Simulation summary

compound & system & theory & mean length of the bonds involved in the stretch [angstrom] & Cartesian interatomic force constant along the bond [eV/Å²] \\
\hline
H-passivated Ge(111) surface with one H bonded to each top-layer Ge & band of the Ge-H stretch of GeH bonded to three Ge (5 modes per cell) at the reacting site before the step Ge-H* + SiMe3(NMe2) → Ge-SiMe3* + HNMe2, 1.2 nm² supercell & r2SCAN+rVV10 & 1.545 & 14.8 \\